Computed values

When Ta6Nb (C2/m) is calculated with DFT-PBEsol, the computed electronic band gap is 0.00 eV.